Within rev-vdW-DF2, the reaction Mo((CH3)3CN)N* → Mo((CH3)3CN)* + N* on Mo/N-terminated β-Mo2N(001) is found to have a Mo–N distance in the transition state, breaking bond of 2.78 Å, an imaginary frequency of the transition state (magnitude, rigid slab) of 65 cm⁻¹, a net QTAIM charge on the adsorbate in the transition state of -1.21 e and a change in forward activation energy on including zero-point energy of -0.02 eV.